Computed values

## stannite-type Cu2GeHgS4, +1% isotropic strain within the (100) plane
r2SCAN+D3(BJ)-ATM+SOC results
E_strain: 0.977 meV/atom
mean in-plane stress σ_∥ (positive = tensile): 0.800 GPa

## CoGeZr (P6_3/mmc, hexagonal)
DFT (r2SCAN) results
formation energy: -0.55 eV atom⁻¹

## Ge2Ta (Pnma, orthorhombic), [100] axis strained uniaxially by +1%
PET-OMAD-S (machine-learned potential) results
E_strain: 1.009 meV/atom
σ (uniaxial, tension positive): 1.945 GPa

## T′-phase CuLa2O4, shear strain of +3.6% between the [100] and [001] directions
AM05 results
electronic DOS in a window of about ±0.2 eV centered on the Fermi energy: 0.162 states/eV per atom
E_strain: 2.585 meV/atom
τ: 1.639 GPa